DFT results

When zinc on the aluminum sublattice at the Al-core 30° Shockley partial dislocation in AlSb (aluminum antimonide) (F4̄3m) (Burgers vector 1/6⟨112⟩, line along ⟨110⟩, glide plane (111), core structure: glide set, with its core atoms paired along the line, one defect per 17.5 Å of line) is calculated with r2SCAN meta-GGA (remark: this method missed its lab check in Si; only the best place tried, as it's hardly bound or is repelled; includes the potential of a charged line, which depends on the cell), the dislocation binding energy of the defect with charge -1, positive if attractive is -0.05 eV. We ran HSE06 on r²SCAN geometries on B substituting for Si at the 90° Si-core basal Shockley partial in SiC (silicon carbide) (P6₃mc) (4H polytype, Burgers vector 1/3⟨1-100⟩, line along ⟨11-20⟩, glide plane (0001), core structure: glide set, with the single-period reconstruction, one defect per 12.3 Å of line) (remark: the same calculation in r2SCAN missed its lab check in Si) and found that its binding energy to the dislocation (positive = attractive) at a Fermi level 0.76 eV above the VBM is 2.77 eV and its binding energy to the dislocation (positive = attractive) at a Fermi level 2.61 eV above the VBM is 0.82 eV. When substitutional Ag on the Si site at the 90° Shockley partial dislocation in Si (silicon) (Fd3̄m) (Burgers vector 1/6⟨112⟩, line along ⟨110⟩, glide plane (111), core structure: glide set, with the double-period reconstruction, one defect per 15.4 Å of line) is calculated with r2SCAN meta-GGA (remark: this method missed its lab check), the binding energy to the dislocation (positive = attractive) at a Fermi level 0.07 eV above the VBM is 1.14 eV and the binding energy to the dislocation (positive = attractive) at a Fermi level 0.59 eV above the VBM is 1.48 eV. When substitutional Mg on the Al site at the As-core 30° Shockley partial in AlAs (aluminum arsenide) (F4̄3m) (Burgers vector 1/6⟨112⟩, line along ⟨110⟩, glide plane (111), core structure: glide set, with its core atoms paired along the line, one defect per 16.1 Å of line) is calculated with dielectric-dependent r²SCAN hybrid on r²SCAN geometries (remark: the same calculation in r2SCAN missed its lab check in Si; includes the potential of a charged line, which depends on the cell), the dislocation binding energy of the defect with charge -1, positive if attractive is 0.58 eV. When oxygen on the antimony sublattice at the Sb-core 90° Shockley partial dislocation in GaSb (gallium antimonide) (F4̄3m) (Burgers vector 1/6⟨112⟩, line along ⟨110⟩, glide plane (111), core structure: glide set, with the double-period reconstruction, one defect per 17.3 Å of line) is calculated with r2SCAN meta-GGA (remark: this method missed its lab check in Si; includes the potential of a charged line, which depends on the cell), the dislocation binding energy of the defect with charge -1, positive if attractive is 1.87 eV. When substitutional As on the Se site at the Zn-core 30° Shockley partial in ZnSe (zinc selenide) (F4̄3m) (Burgers vector 1/6⟨112⟩, line along ⟨110⟩, glide plane (111), core structure: glide set, unreconstructed, one defect per 16.0 Å of line) is calculated with r2SCAN meta-GGA (remark: this method missed its lab check in Si; includes the potential of a charged line, which depends on the cell), the binding energy to the dislocation (positive = attractive) at a Fermi level 0.57 eV above the VBM is 0.68 eV and the binding energy to the dislocation (positive = attractive) at a Fermi level 1.56 eV above the VBM is 0.68 eV. When substitutional Al on the Ta site at the 1/2⟨111⟩ 71° mixed dislocation in Ta (tantalum) (Im3̄m) (b = 1/2⟨111⟩, ξ ∥ ⟨111⟩, (110) glide plane, defect repeated periodically every 8.5 Å along the line) is calculated with DFT (PBEsol) (remark: the same calculation in r2SCAN missed its lab check), the binding energy to the dislocation (positive = attractive) is 0.55 eV. We ran HSE06 on r²SCAN geometries on Cu replacing Ga at an edge-type threading dislocation with an a-type Burgers vector in GaN (gallium nitride) (P6₃mc) (Burgers vector 1/3⟨11-20⟩, line along [0001], glide plane (1-100), core structure: 5/7 ring, one defect per 10.4 Å of line) (remark: the same calculation in r2SCAN missed its lab check in Si) and found that its Eb to the dislocation, attraction positive, EF − E_VBM = 51% of Eg, q = 0 at the core and -1 in the bulk is 2.55 eV and its dislocation binding energy of the defect with charge 0, positive if attractive is 3.19 eV. When interstitial Mg at the threading mixed (a+c) dislocation in AlN (aluminum nitride) (P6₃mc) (1/3⟨11-23⟩(11̄00) slip system, dislocation line along [0001], lowest-energy core configuration found, 1 defect per 10.0 Å of dislocation length) is calculated with HSE06 on r²SCAN geometries (remark: the same calculation in r2SCAN missed its lab check in Si; the core shifts or is rebuilt, so it depends on the defects' spacing; may not be converged with the cell's size), the binding energy to the dislocation (positive = attractive) at a Fermi level 1.35 eV above the VBM is 3.60 eV and the binding energy to the dislocation (positive = attractive) at a Fermi level 4.15 eV above the VBM is 9.12 eV. We ran HSE06 on r²SCAN geometries on O substituting for P at the Ga core of the Lomer edge dislocation in GaP (gallium phosphide) (F4̄3m) (Burgers vector 1/2⟨110⟩, line along ⟨110⟩, glide plane (001), core structure: 5/7 ring, one defect per 15.4 Å of line) (remark: the same calculation in r2SCAN missed its lab check in Si; includes the potential of a charged line, which depends on the cell; the crystal between the cell's cores is strongly sheared) and found that its dislocation binding energy of the defect with charge +1, positive if attractive is 1.90 eV. When Na on Cd's site at the Cd core of the Frank partial of interstitial type in CdTe (cadmium telluride) (F4̄3m) (b = 1/3⟨111⟩, ξ = ⟨110⟩, SF plane (111), best core geometry from the search, supercell length 18.5 Å per defect along the line) is calculated with r2SCAN meta-GGA (remark: this method missed its lab check in Si; the core shifts or is rebuilt, so it depends on the defects' spacing; includes the potential of a charged line, which depends on the cell), the binding energy to the dislocation (positive = attractive) at a Fermi level 0.67 eV above the VBM is 1.37 eV and the binding energy to the dislocation (positive = attractive) at a Fermi level 1.15 eV above the VBM is 0.77 eV. We ran HSE06 on r²SCAN geometries on O on P's site at the In core of the 30° Shockley partial in InP (F-43m) (Burgers vector 1/6⟨112⟩, line along ⟨110⟩, glide plane (111), core structure: glide set, with its core atoms paired along the line, one defect per 16.7 Å of line) (remark: the same calculation in r2SCAN missed its lab check in Si; includes the potential of a charged line, which depends on the cell) and found that its dislocation binding energy of the defect with charge +1, positive if attractive is 0.81 eV. When substitutional Re (Ag site) at the 1/2⟨110⟩ dislocation of edge character in Ag (silver) (Fm3̄m) (b = 1/2⟨110⟩, ξ ∥ ⟨112⟩, (111) glide plane, defect repeated periodically every 9.9 Å along the line) is calculated with DFT (PBEsol) (remark: the same calculation in r2SCAN missed its lab check; only the best place tried, as it's hardly bound or is repelled), the binding energy to the dislocation (positive = attractive) is 0.01 eV. We ran HSE06 on r²SCAN geometries on Al on Ge's site at the Lomer edge dislocation in Ge (Fd-3m) (Burgers vector 1/2⟨110⟩, line along ⟨110⟩, glide plane (001), core structure: 5/7 ring, one defect per 16.1 Å of line) (remark: the same calculation in r2SCAN missed its lab check in Si; an electronic state is unsure; the crystal between the cell's cores is strongly sheared) and found that its dislocation binding energy of the defect with charge -1, positive if attractive is 0.63 eV. When copper on the zinc sublattice at the Zn-core 30° Shockley partial dislocation in ZnS (zinc sulfide) (F4̄3m) (Burgers vector 1/6⟨112⟩, line along ⟨110⟩, glide plane (111), core structure: glide set, unreconstructed, one defect per 15.2 Å of line) is calculated with HSE06 on r²SCAN geometries (remark: the same calculation in r2SCAN missed its lab check in Si; includes the potential of a charged line, which depends on the cell), the binding energy to the dislocation (positive = attractive) at a Fermi level 1.05 eV above the VBM is 1.13 eV and the binding energy to the dislocation (positive = attractive) at a Fermi level 2.42 eV above the VBM is 1.13 eV. When Au_Zr at an edge ⟨a⟩ dislocation with a prismatic glide plane in Zr (zirconium) (P6₃/mmc) (b = 1/3⟨11-20⟩, line direction [0001], slip plane (11̄00), one defect per 10.2 Å of dislocation line) is calculated with r²SCAN on PBEsol geometries (remark: this method missed its lab check in other metals), the binding energy to the dislocation (positive = attractive) is 0.90 eV.